{"formula": "K4WTcSb2F24", "sg": "Pmmm", "xc": "HSE06", "theoretical E_g [eV]": 1.26}
{"formula": "LiSiAsSe", "sg": "Pca2_1", "xc": "HSE06", "theoretical E_g [eV]": 2.60}
{"formula": "GdBi3O6", "sg": "P-4", "xc": "HSE06", "theoretical E_g [eV]": 3.45}
{"formula": "RbOCN", "sg": "Ima2", "xc": "r2SCANh", "theoretical E_g [eV]": 6.01}
{"formula": "Zn2Ga2S5", "sg": "C2", "xc": "HSE06", "theoretical E_g [eV]": 3.37}
{"formula": "Ba2NbAs3", "sg": "Pnma", "xc": "r2SCAN+rVV10", "theoretical E_g [eV]": 0.64}
{"formula": "Mg2HgAs2", "sg": "Ibca", "xc": "r2SCANh", "theoretical E_g [eV]": 0.77}
{"formula": "Au2TeCl6", "sg": "C2/m", "xc": "G0W0 with spin-orbit coupling", "theoretical E_g [eV]": 3.17}
{"formula": "SrB2C2", "sg": "P4/mbm", "xc": "r2SCAN", "theoretical E_g [eV]": 0.00}
{"formula": "Sr2LaTaO6", "sg": "P2_1/c", "xc": "HSE06", "theoretical E_g [eV]": 5.32}
{"formula": "Mo2O4(AsO4)F", "sg": "P-421m", "xc": "HSE06+D3", "theoretical E_g [eV]": 4.13}
{"formula": "YIn2(BO3)3", "sg": "C2/c", "xc": "HSE06", "theoretical E_g [eV]": 5.26}